Computed values

trigonal Ni2TiMg2 (space group P-3m1) was studied in DFT (r2SCAN), where its ΔEf equals -0.14 eV/atom.
tetragonal ZnCo3Si2 (space group P4/mmm) was studied in DFT (r2SCAN), where its ΔEf equals -0.32 eV/atom.